Simulation summary

Within optB86b-vdW, cubic tricopper nitride (remark: the highest polar mode's) is found to have a Γ-point TO mode frequency of 651 cm^-1.

beta-NaFeO2-type lithium gallium disulfide (structure from r2SCAN relaxation) was studied in QSGW, where its calculated band gap equals 5.51 eV. Experiment gives LiGaS2 (Pna21) a band gap of 4.15 eV.